First-principles data

hexagonal Ba3La2Bi3 (space group P6_3/mcm) was studied in r2SCAN+rVV10, where its cell volume per atom equals 39.3 Å3/atom.
Within r2SCAN, cubic Pm2Ti2O7 (space group Fd-3m) is found to have a cell volume per atom of 12.3 Å3/atom.
triclinic HfGe2MoTe3O2F16 (space group P1) was studied in r2SCAN+rVV10, where its cell volume per atom equals 15.9 Å3/atom.
Within HSE06, Mg15V2O18 (space group P-31m) is found to have a cell volume per atom of 9.5 Å3/atom.
orthorhombic Np2Te3 (space group Pnma) was studied in r2SCAN+rVV10, where its cell volume per atom equals 31.8 Å3/atom.
triclinic Mg4Fe8(PO4)(SO4)7F8 (space group P1) was studied in r2SCAN+U, where its cell volume per atom equals 12.1 Å3/atom.
Zr3Bi2N2 (space group R-3m) was studied in r2SCAN, where its cell volume per atom equals 19.4 Å3/atom.
Within r2SCAN, RuPtGa3 (space group I4mm) is found to have a cell volume per atom of 14.4 Å3/atom.
Within r2SCAN+rVV10, hexagonal InNbTe2 (space group P-6m2) is found to have a cell volume per atom of 26.1 Å3/atom.
Within LAK, monoclinic Sr32Mg15SiP32 (space group Cm) is found to have a cell volume per atom of 27.2 Å3/atom.
Within HSE06, rhombohedral Mg3V2O8 (space group R-3m) is found to have a cell volume per atom of 10.9 Å3/atom.
Within r2SCAN, Pd3Pt3GeSb2 (space group P-62m) is found to have a cell volume per atom of 17.1 Å3/atom.